Simulation summary

1. α-cristobalite SiO₂(101) slab bearing 4.9 single silanols (≡Si-OH) per square nanometer of surface, band of the bend of OH bonded to Ru and Si (one mode per cell) at the reacting site before the step O-Ru(EtCp)* + N2H4 → O-Ru(NHNH2)* + EtCpH (earlier: Ru(EtCp)(dmpd) binds at O-H and loses dmpd as Hdmpd; dmpd = 2,4-dimethylpentadienyl), computational cell 1.6 nm² in area: rev-vdW-DF2 (remark: such values missed their lab check in r2SCAN+rVV10) ω_harm 953 1/cm
2. hydroxylated α-Al2O3(0001), with 15.3 bridging OH per nm², band of the bend of OH bonded to two Al (the 3rd highest in wavenumber of 4 such; 4 modes per cell) at the reacting site after the step O-H* + MoCl5 → O-MoCl4* + HCl, 1.4 nm² cell: r2SCAN+rVV10 (remark: such values missed their lab check in r2SCAN+rVV10; the product may have lower forms) ω_harm (intensity-weighted mean) 889 1/cm, vibrational wavenumber in the harmonic approximation with hydrogen exchanged for deuterium 656 1/cm
3. cubic Y₂O₃, Ge–N complex (Ge_Y–N_O), charge +1, C1 symmetry, local vibrational mode: the 3rd highest of 4: r²SCAN (remark: its lab check passed, but had no case like this; may lie within the host's longitudinal optical band) harmonic vibrational wavenumber 637 1/cm, harmonic vibrational frequency with the defect's ¹⁴N replaced by ¹⁵N 633 1/cm
4. clean (110) facet of rutile TiO₂, gain peak (mostly the Mo-O stretch of O bonded to Mo) in the infrared difference spectrum (after less before, reacting groups only, field normal to the surface, 20 cm-1 line width) of the step MoO2Cl2 → MoO2Cl* + Cl*, computational cell 1.1 nm² in area: r2SCAN+rVV10 (remark: such values missed their lab check in r2SCAN+rVV10; the product may have lower forms) ω_harm 1038 1/cm
5. A-La₂O₃, Y–H complex (Y_La–Hᵢ), charge -1, Cs symmetry, local vibrational mode: the 2nd highest of 4: PBEsol at r2SCAN's lattice harmonic wavenumber for a supercell of 70 lattice sites with single-k-point sampling 936 1/cm
6. zincblende Si₀.₅Ge₀.₅, C–H complex (C_Si–Hᵢ), an ordered alloy, charge 0, C3v symmetry, local vibrational mode: the 2nd highest of 4, a bend or wag of H across its bond to C, 2-fold degenerate: r²SCAN harmonic vibrational wavenumber 940 1/cm, harmonic wavenumber for a supercell of 64 lattice sites with single-k-point sampling 937 1/cm, harmonic frequency with the defect's H replaced by D 704 1/cm, ω_harm (¹²C → ¹³C at the defect's C) 938 1/cm
7. 4H-SiC, B–Sc complex (B_Si–Sc_Si), 4H polytype, charge 0, C1 symmetry, local vibrational mode: the 3rd highest of 3, mostly of atoms other than the defect's B, in a phonon gap: r²SCAN (remark: its lab check passed, but had no case like this) harmonic vibrational wavenumber 670 1/cm, harmonic vibrational frequency with the defect's ¹¹B replaced by ¹⁰B 671 1/cm, harmonic LVM frequency ω with ¹³C instead of ¹²C at one C neighbor 1.84 Å from the defect B atom 659 1/cm
8. adsorbate-free Ge(001)-(2x1), band of the symmetric C-H stretch of CH3 bonded to Si (one mode per cell) at the reacting site after the step SiH3CH3(g) → SiH2CH3* + H* (at the two atoms of one dimer (bare Ge and bare Ge)), computational cell 2.6 nm² in area: GGA-PBEsol (remark: the product may have lower forms) ω_harm 2949 1/cm
9. β-Si3N4(0001) with 6.0 NH2 and 6.0 NH per nm², band of the bend of NH bonded to two Si (mixed with the rock of NH2 bonded to Si; the lower in wavenumber of 2 such; one mode per cell) at the reacting site before the step N-MoF5* + NH3 → N-MoF4(NH2)* + HF (earlier: MoF6 binds at N-H and loses F as HF; one surface proton had also moved), 1.5 nm² cell: rev-vdW-DF2 (remark: such values missed their lab check in r2SCAN+rVV10) ω_harm 803 1/cm
10. a-InGaZnO₄ with 6.9 surface OH sites per nm², band of the symmetric Mo-O stretch of O bonded to Ga and Mo (mixed with the Ga-O stretch of O bonded to Ga and Mo; one mode per cell) at the reacting site after the step O-H* + O-MoO2Cl* → (O)2MoO2* + HCl (earlier: MoO2Cl2 binds at O-H and loses Cl as HCl), computational cell 1.2 nm² in area: rev-vdW-DF2 (remark: such values missed their lab check in r2SCAN+rVV10; one small patch, and a learned potential made the glass; the product may have lower forms) ω_harm 798 1/cm
11. fluorinated monoclinic HfO2(-111), with 18.3 F per nm², band of the Hf-F stretch of F bonded to three Hf (mixed with the skeletal bend at Hf bonded to four F and three O; skeletal bend at Hf bonded to five F and three O; 3 modes per cell), computational cell 1.3 nm² in area: rev-vdW-DF2 (remark: such values missed their lab check in r2SCAN+rVV10; less sure, as it couples to atoms that were held) ω_harm (intensity-weighted mean) 346 1/cm
12. Ru(0001), with a quarter layer of O in hcp hollows (2×2), band of the torsion of CH3 bonded to N (4 modes per cell) at the reacting site after the step Ti(NMe2)4 → Ti(NMe2)3* + NMe2*, 1.0 nm² cell: GGA-PBEsol (remark: such values missed their lab check in r2SCAN+rVV10; the product may have lower forms) ω_harm (intensity-weighted mean) 342 1/cm
13. AlN, N interstitial, charge 0, Cs symmetry, local vibrational mode: the only one, mainly a stretch of N-N: r²SCAN harmonic vibrational wavenumber 1240 1/cm, harmonic vibrational frequency with the defect's ¹⁴N replaced by ¹⁵N 1222 1/cm, harmonic LVM frequency (¹⁵N instead of ¹⁴N on one atom 1.38 Å away from the defect nitrogen) 1218 1/cm
14. InP, N–vacancy complex (N_P–V_P), charge +1, C1 symmetry, local vibrational mode: the highest of 3, mainly a stretch of In-N: RPBE at r2SCAN's lattice (remark: the structure may be metastable in r2SCAN) harmonic wavenumber for a supercell of 64 lattice sites with single-k-point sampling 488 1/cm
15. bare W(110), gain peak (mostly the antisymmetric deformation of CH3 bonded to C) in the infrared difference spectrum (after less before, reacting groups only, field normal to the surface, 20 cm-1 line width) of the step EtSH → SEt* + H* (EtSH dissociates at a bond to H), 1.1 nm² cell: r2SCAN+rVV10 (remark: such values missed their lab check in r2SCAN+rVV10; the product may have lower forms) ω_harm 1478 1/cm
16. Rh(111) with no preadsorbed species, band of the bend of CH bonded to two C and Ru (the 5th highest in wavenumber of 6 such; 2 modes per cell) at the reacting site after the step RuCp2 → Ru(C5H5)* + C5H5*, computational cell 1.0 nm² in area: r2SCAN+rVV10 (remark: such values missed their lab check in r2SCAN+rVV10; the product may have lower forms) ω_harm (intensity-weighted mean) 879 1/cm